one O atom on free-standing monolayer h-BN with a divacancy, at its landing site | rev-vdW-DF2 on r2SCAN+rVV10 geometries | size of the largest atomic moment that opposes the main one (in its PAW sphere) 0.52 μB | size of the largest atomic moment (in its PAW sphere) 0.52 μB
isolated NH3 molecule on an unsupported 1H-MoS2 monolayer containing a one-ring hole (three Mo columns and three S columns removed), chemisorbed | HSE06-D3(BJ) on r2SCAN+rVV10 geometries (remark: one such state, which may not be the lowest) | size of the largest atomic moment that opposes the main one (in its PAW sphere) 0.64 μB | size of the largest atomic moment (in its PAW sphere) 0.64 μB | calculated gap between the filled and empty levels at Γ (in a periodic sheet of 72 atoms) 0.92 eV